monoclinic Mg₇Ti₉N₁₆ (#10) by DFT-r2SCAN → heat of formation -1.6 eV per atom
hexagonal magnesium metagermanate (#194), nonmagnetic calculation by r2SCAN+U → heat of formation -2.3 eV per atom; vs experimental value: MgGeO3 (phase not stated): formation enthalpy -1208.3 kJ/mol (298 K)